Calculated properties

PBE+U run on tetragonal F13Fe4K (I-4) finished: calculated gap between filled and empty bands at the mesh's k-points, which can be wider than the band gap (0 if under 0.1 eV) = 3.27 eV
PBE+U run on Li6Mn5SbO12 (C2/m) finished: calculated gap between filled and empty bands at the mesh's k-points, which can be wider than the band gap (0 if under 0.1 eV) = 0.17 eV
PBE+U run on monoclinic Ga2Mn3O8V (C2/m) finished: calculated gap between filled and empty bands at the mesh's k-points, which can be wider than the band gap (0 if under 0.1 eV) = 0.40 eV
r2SCAN run on CaCrOF4 (Fdd2) finished: calculated gap between filled and empty bands at the mesh's k-points, which can be wider than the band gap (0 if under 0.1 eV) = 0.91 eV
PBE+U run on NaLaNi6O8 (R-3) finished: calculated gap between filled and empty bands at the mesh's k-points, which can be wider than the band gap (0 if under 0.1 eV) = 1.42 eV
PBE run on hexagonal Al3LuNi2 (P6/mmm) finished: calculated gap between filled and empty bands at the mesh's k-points, which can be wider than the band gap (0 if under 0.1 eV) = 0.00 eV
r2SCAN run on Sr3MgV2O9 (P-3m1) finished: calculated gap between filled and empty bands at the mesh's k-points, which can be wider than the band gap (0 if under 0.1 eV) = 1.41 eV
r2SCAN run on cubic Cu3Mn4O12Sm (Im-3) (remark: 4f levels left out) finished: calculated gap between filled and empty bands at the mesh's k-points, which can be wider than the band gap (0 if under 0.1 eV) = 0.00 eV
PBE run on rhombohedral CaCo6Mg2Ni3 (R-3m) finished: calculated gap between filled and empty bands at the mesh's k-points, which can be wider than the band gap (0 if under 0.1 eV) = 0.00 eV
PBE+U run on orthorhombic CaF7Fe2Li (Imma) finished: calculated gap between filled and empty bands at the mesh's k-points, which can be wider than the band gap (0 if under 0.1 eV) = 3.43 eV
PBE run on hexagonal CrHo3MnSe7 (P63) (remark: 4f levels left out) finished: calculated gap between filled and empty bands at the mesh's k-points, which can be wider than the band gap (0 if under 0.1 eV) = 0.32 eV
PBE+U run on EuAg2Cu9 (P63/mmc) finished: calculated gap between filled and empty bands at the mesh's k-points, which can be wider than the band gap (0 if under 0.1 eV) = 0.00 eV